crystal; case; method; remark; summed spin population Σρ(Ge) [electrons]; summed spin population Σρ(Zn) [electrons]
Ge-I; zinc interstitial defect (Zn_i), q = +1, S = 1/2, near-Td symmetry, experimental lattice parameters; r2SCAN on HSE06 geometries; probably depends on the cell's size; 0.77; 0.23